Computed values

Crystal; Case; Functional; Remark; W–N bond length of the newly formed bond in the product [Å]
amorphous Si3N4 film surface with NH2 and NH site densities of 4.3 and 4.3 nm⁻², respectively; reaction N-H* + WCl5 → N-WCl4* + HCl, 1.16 nm² cell; r²SCAN+rVV10; "its edge-sharing tetrahedra may be unusually reactive; one patch of a glass that a learned potential made; other bonds change too; the slab has a lower form"; 1.73